Compound, Space group, System, Theory, Remark, Result
FeB-type TiSi, Pnma, "(100) surface, 13.1 Å film", PET-OMat-S (machine-learned potential), -, surface energy 2.27 J/m²
HfZrO4, -, "thin (010)-oriented layer, thickness ≈ 10 Å, indices referred to the ordered cell, Se substituted for the outermost O", DFT-PBE, -, electron affinity 4.52 eV
orthorhombic Hf4NbC3N2, "Imm2, no. 44", -, PET-OMAD-S (machine-learned potential), -, lowest optical phonon at the zone centre (negative if imaginary) 98.22 cm⁻¹
B4P3N, -, two-dimensional crystal, DFT-HSE06, -, electron affinity 3.49 eV
Li, Im-3m, "(110) surface, 14.6 Å film", DFT-PBE, -, surface energy 0.49 J/m²
MoSeTe, R3m, -, PET-OMAD-S+D3(BJ) (machine-learned potential), -, lowest optical phonon at the zone centre (negative if imaginary) 148.4 cm⁻¹
HfTaS2Te2, P2/m, "sheet, 1 layer", r²SCAN+rVV10, -, work function 4.72 eV
monoclinic Ge4BiSb3Se10, "Pm, no. 6", -, DFT (LDA), doubtful: it includes the strain energy of another functional's geometry, energy of mixing from Ge2Sb2Se5 and Ge2Bi2Se5 in the Cm structure 1.604 meV/atom